Calculated properties

Calculations on W_Ge in diamond-cubic Ge in Fd-3m, no. 227 (at the measured lattice, charge -1, spin 1/2, about D2d symmetry, nucleus: W with 4 Ge at 2.44 to 2.45 Å, part of the defect and with the most spin) with PBEsol on HSE06 geometries (remark: transition-metal guests' couplings missed their lab check; the orbital term is left out, and may be large; the isotropic part lacks core polarization) yield an anisotropic ¹⁸³W hyperfine coupling constant b (A∥ = a + 2b) of 17.7 MHz.

Calculations on polar orthorhombic (Pca21) ZrO2 with Ga on 6.25% of the cation sites and compensating vacancies on 1.56% of the O sites ((001) film at -2% biaxial strain, one quasi-random Zr30Ga2O63 cell, uniform polarization reversal with oxygen crossing the cation planes, through Pbcm) with r2SCAN+rVV10 (remark: not checked against measurements) yield a transition-state energy for polarization switching, relative to the initial polar state of 107.4 meV per formula unit, an energy difference between the reversed and initial states at fixed dopant positions of 12.3 meV per formula unit and a Psp (half the switching charge along c) of 70.0 μC/cm².

Calculations on the reaction H(g) → H(surface) on clean Au(100) surface after uptake of 3.0 H atoms/nm² (1.34 nm² cell) with r2SCAN+rVV10 (remark: this method missed its lab check) yield a coverage-averaged reaction energy, 0 → this coverage of -2.35 eV.

Calculations on the Pt(CH2CHCH2)* + O* → Pt(CH2CHCH)* + OH* step on the (111) surface of Pt with r2SCAN+rVV10//rev-vdW-DF2 (remark: the same calculation in rev-vdW-DF2 missed its lab check) yield an E_act vs. separately adsorbed reactants of 1.54 eV.

Calculations on Sr_Ga in alpha-GaN (charge +1, spin 1, about Cs symmetry, nucleus: Ga with 4 N at 1.91 to 1.96 Å, 1.96 Å from the atom with the most spin, mean of 2 alike) with HSE06 hybrid DFT (remark: the isotropic part lacks core polarization) yield a ⁶⁹Ga principal hyperfine coupling constant (smallest in magnitude) of -43.3 MHz, a ⁶⁹Ga principal hyperfine coupling constant (second largest in magnitude) of -44.4 MHz and a largest-magnitude principal value of the ⁶⁹Ga hyperfine tensor of -45.8 MHz.

Calculations on an O atom (neighbours Ga at 1.82 Å (which has 4 O), Ga at 1.88 Å (4 O), In at 2.12 Å (5 O)) in amorphous InGaO_x (In/Ga = 1/2) (defect-free, quenched sample 1, 1 eV broadening, energy scale calibrated to ZnO's measured peak) with r2SCAN with half a core hole (remark: such values missed their lab check; a learned potential made the glass) yield an onset energy of the oxygen K-edge NEXAFS spectrum at the 0.25 Mb level of 532.71 eV, a center of mass of the O K-edge XAS spectrum between 528 and 548 eV of 539.23 eV, a photon energy of the 1st of 3 absorption maxima at the oxygen K edge of 534.4 eV, a photon energy of O K-edge absorption peak 2 of 3 of 537.5 eV and an O K-edge XAS peak energy E_peak (3rd of 3) of 539.1 eV.

With HSE06 hybrid DFT, we obtain for Sn on Hf's site next to Sr on Hf's site in monoclinic HfO2 in P21/c (charge -1, spin 1/2, about C1 symmetry, nucleus: O with 1 Sn at 1.99 Å, 1 Hf at 2.08 Å, 1 O at 2.12 Å and 1 Sr at 2.44 Å, 2.12 Å from the atom with the most spin) (remark: this charge is never the stable one) an isotropic ¹⁷O HFCC of -56.6 MHz, a ¹⁷O anisotropic HFCC A_aniso (A∥ = A_iso + 2A_aniso) of -73.9 MHz, a ¹⁷O quadrupole coupling constant of 6.76 MHz, an electric field gradient asymmetry parameter of 0.75, a Voronoi spin population of the atom of 0.450 electrons and a l = 0 projected spin population in the atom's PAW sphere of 0.010 electrons.

Calculations on Re_Al in 2H-AlN (net spin 2 μB at charge +2 and 1 μB at charge +1) with DD-r2SCAN yield a double donor level (+1/+2) above Ev of 2.87 eV and a double donor level (+1/+2) below Ec of 3.78 eV.